Simulation summary

According to r²SCAN, an O atom (bonded to 2 Ga at 1.80 Å) in amorphous In-Ga oxide (In:Ga = 1:5) (defect-free, quenched sample 8) (remark: such values missed their lab check; a learned potential made the glass) has a ¹⁷O NMR quadrupolar coupling parameter C_Q of -6.23 MHz and an asymmetry ηQ of the quadrupole coupling tensor of 0.63.
At the LAK on r2SCAN geometries level, an O atom (bonded to 3 Ga; 2.55 Å from the defect) at interstitial H (charge -1; as H on metal; nearest metals Ga at 1.5 Å, Ga at 2.4 Å, Ga at 2.8 Å, Ga at 3.1 Å and Ga at 3.3 Å) in amorphous InGaZnO_x (In/Ga/Zn molar ratio 2/3/1) (remark: such values missed their lab check; a learned potential made the glass; usually not the lowest form at this charge; includes a lasting rearrangement of the glass) shows a ¹⁷O NMR quadrupolar coupling parameter C_Q of 4.18 MHz.
At the HSE06 on r2SCAN geometries level, an O atom (bonded to 2 In and 1 Zn; to 2 In and 2 Zn without the defect; 2.51 Å from the defect) at an O vacancy holding two H (charge +2; as one H on metal and a hydroxyl; the missing O was bonded to 2 In and 2 Zn; nearest metals Zn at 1.8 Å, In at 2.4 Å, In at 2.4 Å, Zn at 2.8 Å and Zn at 3.6 Å) in amorphous In-Zn oxide (In:Zn = 1:5) (remark: such values missed their lab check; a learned potential made the glass) shows a ¹⁷O NMR quadrupolar coupling parameter C_Q of 5.75 MHz.
According to r²SCAN, an O atom (bonded to 3 Ga; 3.27 Å from the defect) at an O vacancy holding one H (charge -1; as H on metal; the missing O was bonded to 2 Ga and 1 Zn; nearest metals Ga at 1.4 Å, Ga at 1.8 Å, Zn at 2.8 Å, Ga at 3.2 Å and Ga at 3.3 Å) in amorphous Ga-Zn mixed oxide with a molar Ga-to-Zn ratio of 5:1 (remark: such values missed their lab check; a learned potential made the glass; metals trap two of the electrons) has a ¹⁷O NMR quadrupolar coupling parameter C_Q of 4.43 MHz and an asymmetry ηQ of the quadrupole coupling tensor of 0.58.
At the LAK on r2SCAN geometries level, an O atom (bonded to 2 In and 2 Zn; 3.68 Å from the defect) at interstitial H (charge -1; as a hydroxyl; nearest metals Ga at 2.3 Å, Zn at 2.5 Å, In at 2.6 Å, In at 2.8 Å and Zn at 2.8 Å) in amorphous InGaZnO_x (In/Ga/Zn molar ratio 3/1/2) (remark: such values missed their lab check; a learned potential made the glass; it may ionize in a larger cell; metals trap two of the electrons, and in HSE06 such forms are almost never as stable as charge +1) shows a ¹⁷O NMR quadrupolar coupling parameter C_Q of 2.08 MHz.
At the r²SCAN level, an O atom (bonded to 1 In and 2 Zn; 2.89 Å from the defect) at an O vacancy holding one H (charge +1; as H on metal; the missing O was bonded to 2 In and 1 Zn; nearest metals In at 2.1 Å, Zn at 2.5 Å, Zn at 2.6 Å, In at 2.7 Å and Zn at 3.2 Å) in amorphous InGaZnO_x (In/Ga/Zn molar ratio 2/1/2) (remark: such values missed their lab check; a learned potential made the glass) shows a ¹⁷O NMR quadrupolar coupling parameter C_Q of 5.27 MHz and an asymmetry ηQ of the quadrupole coupling tensor of 0.27.
At the r²SCAN level, an O atom (bonded to 2 In and 1 Ga; 3.49 Å from the defect) at an O vacancy (charge +2; the missing O was bonded to 1 In and 2 Ga; nearest metals In at 1.8 Å, Ga at 2.2 Å, Ga at 2.5 Å, In at 3.2 Å and Ga at 3.5 Å) in amorphous InGaZnO_x (In/Ga/Zn molar ratio 1/4/1) (remark: such values missed their lab check; a learned potential made the glass; includes a lasting rearrangement of the glass) shows a ¹⁷O NMR quadrupolar coupling parameter C_Q of 5.28 MHz and an asymmetry ηQ of the quadrupole coupling tensor of 0.34.
According to r²SCAN, an O atom (bonded to 2 Ga and 1 Zn; 2.83 Å from the defect) at an O vacancy holding one H (charge -1; as H on metal; the missing O was bonded to 1 Ga and 3 Zn; nearest metals Zn at 1.8 Å, Zn at 1.9 Å, Zn at 1.9 Å, Ga at 2.3 Å and Zn at 3.2 Å) in amorphous Ga-Zn oxide (Ga:Zn = 1:2) (remark: such values missed their lab check; a learned potential made the glass; metals trap two of the electrons, and in HSE06 such forms are almost never as stable as charge +1) has a ¹⁷O NMR quadrupolar coupling parameter C_Q of 4.94 MHz and an asymmetry ηQ of the quadrupole coupling tensor of 0.42.